Task: estimate the DFT-r2SCAN result for zinc at the Σ13 (510)[001] symmetric tilt boundary of body-centered cubic Mo (solute concentration at the boundary of 1 atom/0.76 nm²) (remark: not checked against measurements).
Answer: free-surface segregation energy from a substitutional site in bulk Mo (negative if bound) (solute at its most stable site on either fracture surface) -1.89 eV